First-principles data

Compound  Functional  Remark  Ideal work of separation [J m-2]
VP(10-10)/Ba3P4(100) junction  r2SCAN+rVV10  this method failed a lab check: work of separation  1.47